DFT (r2SCAN) run on Ca5Y4Ge10 (space group Amm2) finished: density = 4.79 g/cm³, energy above competing phases = 35 meV/atom, cohesive energy = 4.24 eV/atom, states at Fermi level = 0.45 per eV per atom
r2SCAN+rVV10 run on BaPb3S4 (100) (space group Pm-3m) finished: surface energy = 0.36 J/m²
r2SCAN+rVV10 run on SnGe2As3 (space group C2/m) finished: formation energy = -0.06 eV per atom
DFT (r2SCAN) run on NaSr3AlSb2Se2 (space group P2/m) finished: volume = 30.7 Å³ per atom
DFT (r2SCAN) run on CaMg2Ni9 (space group R-3m) finished: net magnetic moment = 0.32 μB per atom
DFT (r2SCAN) run on Hf2Sb (space group C2/m) finished: density = 11.82 g/cm³, energy above competing phases = 49 meV/atom, cohesive energy = 5.56 eV/atom, states at Fermi level = 0.47 per eV per atom
DFT (r2SCAN) run on HfMo (110) (space group Pm-3m) finished: work function = 4.50 eV
r2SCAN+rVV10 run on Sr4Cu3Sb4S12 (space group P1) finished: theoretical band gap = 0.00 eV
DFT (r2SCAN) run on Li11Ti24N36 (space group Pmmm) finished: shear modulus = 148 GPa, Young's modulus = 362 GPa
r2SCAN+rVV10 run on PbHg5Cd12Se6S12 (space group Cm) finished: shear modulus = 12 GPa, Young's modulus = 32 GPa
DFT (r2SCAN) run on Ag2AuGe (space group Pmmn) finished: bulk modulus = 104 GPa
DFT (r2SCAN) run on Zr5PtSb3 (space group P63/mcm) finished: density = 8.80 g/cm³, energy above competing phases = -4 meV/atom, cohesive energy = 5.56 eV/atom, states at Fermi level = 0.55 per eV per atom
r2SCAN+rVV10 run on KBa4Sr3Bi3Te3 (space group R3) finished: theoretical band gap = 1.42 eV
DFT (r2SCAN) run on GeWO4 (space group P213) finished: formation energy = -1.89 eV per atom
DFT (r2SCAN) run on Na4GeNb2TeO12 (space group C2/m) finished: density = 4.21 g/cm³, energy above competing phases = 98 meV/atom, cohesive energy = 4.99 eV/atom
DFT (r2SCAN) run on Ti11Mo5N15 (space group I4mm) finished: density = 6.63 g/cm³, energy above competing phases = 34 meV/atom, cohesive energy = 6.37 eV/atom, states at Fermi level = 0.40 per eV per atom
DFT (r2SCAN) run on MgPt2Sn3 (space group P-4m2), (100) surface finished: surface energy = 0.90 J/m²
DFT (r2SCAN) run on SiPoO4 (101) (space group I41/amd) finished: surface energy = 0.75 J/m²
DFT (r2SCAN) run on Li18CaMg2Hf6Zr6N24 (space group C2/m) finished: density = 5.92 g/cm³, energy above competing phases = 47 meV/atom, cohesive energy = 5.25 eV/atom
DFT (r2SCAN) run on Na3YBr6 (space group P21/c) finished: shear modulus = 9 GPa, Young's modulus = 23 GPa
DFT (r2SCAN) run on Sr7Ru2O12 (space group P21212) finished: largest atomic moment = 1.57 μB, magnetisation = 0.00 T, lead of parallel spins over the best other order = -34 meV per magnetic atom
r2SCAN+rVV10 run on AgReO4 (110) (space group I41/a) finished: surface energy = 0.50 J/m²
r2SCAN+U run on FeAsO4 (space group P-1), (001) surface finished: ionization potential = 8.09 eV
DFT-LDA run on ScHf3Pt4Ge4 (space group P-43m) finished: net magnetic moment = 0.00 μB per atom